First-principles data

Compound  Space group  Method  Result
BiLuO4  P2/c, no. 13  HSE06 hybrid DFT  calculated band gap E_g 1.92 eV
Zn3Cd4MgS8  Cm, no. 8  PBE0  calculated width of the largest electronic gap close to E_F 3.311 eV; calculated energy of the lowest unoccupied state relative to the highest occupied state 3.311 eV